At the r2SCAN+U level, Ba$_{4}$Ni$_{3}$O$_{9}$ [P312] shows a formation enthalpy of -1.98 eV/atom.
At the r2SCAN level, MoCrB4 [P6/mmm] shows a total magnetic moment per atom of 0.00 μB per atom.
According to r2SCAN, PdGeTeO$_{6}$ [P312] has a ΔE vs. competing phases of 30 meV/atom.
According to r2SCAN, La3Eu2Pb3 [P63/mcm] has a density ρ of 7.85 g cm⁻³, a ΔE vs. competing phases of 4 meV/atom, an E$_{coh}$ per atom of 3.83 eV/atom and a DOS at E$_{F}$ of 0.16 per eV per atom.
At the r2SCAN level, LuAlO$_{3}$ (LuAP) [Imma] shows a V/N of 9.9 Å3/atom.
At the r2SCAN level, KCuMoS$_{4}$ [I-4] shows a density ρ of 3.11 g cm⁻³, a ΔE vs. competing phases of 9 meV/atom and an E$_{coh}$ per atom of 4.01 eV/atom.
According to HSE06, HgPo (mercury polonide) [P3$_{1}$21] has a theoretical E$_{gap}$ of 0.49 eV.
According to r2SCAN, PtGa$_{2}$WO$_{6}$ [Cmmm] has a density ρ of 9.87 g cm⁻³, a ΔE vs. competing phases of 394 meV/atom and an E$_{coh}$ per atom of 5.21 eV/atom.
At the r2SCAN level, ScNiSi [C2/m] shows a formation enthalpy of -0.82 eV/atom.
At the DD-r2SCANH with spin-orbit coupling level, RbAu$_{3}$S$_{2}$ [P-3m1] shows a theoretical E$_{gap}$ of 2.57 eV.
According to PET-MAD, by classical dynamics at 300 K, TlAlSi$_{2}$Te$_{6}$ [P1] (temperature: 800) has a coefficient of linear thermal expansion (CLTE) at 300 K from MD simulations using a universal machine-learning potential of 14.6 ppm/°C.
At the r2SCAN level, Pb [Fm-3m] shows a total magnetic moment per atom of 0.00 μB per atom.
At the r2SCAN level, CsCuO$_{2}$ [Cmcm] shows a density ρ of 4.33 g cm⁻³, a ΔE vs. competing phases of -81 meV/atom and an E$_{coh}$ per atom of 3.71 eV/atom.
According to PBE, cubic perovskite rubidium magnesium fluoride has a density ρ of 3.93 g cm⁻³, a ΔE vs. competing phases of -17 meV/atom and an E$_{coh}$ per atom of 4.38 eV/atom.
According to PBE, Cr3Si-type Ta$_{3}$Pt has a V/N of 17.5 Å3/atom.
At the r2SCAN level, CaIn$_{2}$Te$_{4}$ [I-42m] shows a total magnetic moment per atom of 0.00 μB per atom.
At the HSE06 level, Ra$_{2}$CdAs$_{2}$ [Pnma] shows a theoretical direct gap E$_{g}$^dir of 0.66 eV.
According to PBE, W2P [P4/nmm] (no spin) has a formation enthalpy of -0.15 eV/atom.
According to r2SCAN+rVV10, CoI$_{2}$ (cobalt iodide) [I-42d] has a largest atomic magnetic moment of 2.39 Bohr magnetons, a saturation magnetization of 0.00 T and an energy of the lowest non-ferromagnetic order relative to the ferromagnetic state of -55 meV per magnetic atom.
At the r2SCAN+U+rVV10 level, Mn$_{4}$NCl$_{5}$ [R3] shows a largest atomic magnetic moment of 3.99 Bohr magnetons, a saturation magnetization of 0.00 T and an energy of the lowest non-ferromagnetic order relative to the ferromagnetic state of -79.2 meV per magnetic atom.
According to r2SCAN, Hf$_{2}$Os$_{4}$Ir$_{2}$B [P4/mmm] has a V/N of 14.5 Å3/atom.
According to r2SCAN, K$_{2}$CaPbO$_{4}$ [C2/m] has a theoretical E$_{gap}$ of 1.95 eV.
At the PBE level, rhombohedral gadolinium oxyfluoride shows a V/N of 14.2 Å3/atom.
At the r2SCAN+rVV10 level, Cs$_{3}$Au$_{3}$SbAs [R-3m] shows a formation enthalpy of -0.57 eV/atom.
According to PBE0, Be$_{3}$Sc$_{2}$F$_{12}$ [Pbcn] has a theoretical direct gap E$_{g}$^dir of 10.24 eV, a density ρ of 2.31 g cm⁻³ and a ΔE vs. competing phases of 3 meV/atom.
According to vdW-DF3-opt2, ErCl$_{3}$ (erbium(III) chloride) [P6$_{3}$/mcm] (remark: 4f moments left out) has a total magnetic moment per atom of 0.00 μB per atom.
According to r2SCAN+U, LiNi2MnO4 [P1] has a V/N of 9.1 Å3/atom.
At the r2SCAN level, BaFe$_{2}$S$_{4}$ [I422] shows a max. AM spin splitting of 0.34 eV, an avg. altermagnetic splitting ΔE$_{avg}$ of 0.024 eV and an altermagnetic (AM) stabilisation energy ΔE = min(E$_{non}$-AM) − min(E$_{AM}$) of 11.6 meV per magnetic atom.
According to r2SCAN+U, ilmenite silver antimonate [R-3] has a total magnetic moment per atom of 0.00 μB per atom.
At the r2SCAN+D4 level, HPO3 [C2221] shows a V/N of 10.8 Å3/atom.
According to PBE, IrBeAl [P-62m] has a total magnetic moment per atom of 0.00 μB per atom.
According to r2SCAN, Mn$_{2}$FeAl [P4mm] has a total magnetic moment per atom of 0.00 μB per atom.